Computed values

The reaction O-[C4H12NSi]* + HfCp(OMe)3 → O-Hf(C5H5)(OMe)2* + [C4H12NSi]OMe (HfCp(OMe)3 = (cyclopentadienyl)trimethoxohafnium) at a full inhibitor layer of bis(dimethylamino)dimethylsilane (bound by SiMe2(NMe2)2 + H* → SiC4H12N* + C2H7N; 2.1 per nm²) on amorphous SiO2 with 4.1 OH/nm² (1.45 nm² surface unit cell) was studied in HSE06-D3(BJ)//r2SCAN+rVV10 (remark: not checked against measurements; one patch of a glass that a learned potential made; the separated products may be too high; the slab has a lower form), where its reaction energy between isolated reactants and isolated products equals -0.04 eV.

Within r2SCAN+rVV10//rev-vdW-DF2, the Langmuir–Hinshelwood step Al(CH3)3* + MoF6* → Al(CH3)3F* + MoF5* on Mo(110) (remark: this method puts whole depositions too far uphill; an adsorbed state has a lower form, perhaps behind a barrier) is found to have a ΔE_rxn (species adsorbed separately) of -1.70 eV.